Computed values

crystal & space group & theory & computed E$_g$ [eV] \\
\hline
tetragonal Ca$_2$Mg$_3$InZn$_6$ & I4mm & r²SCAN & 0.00 \\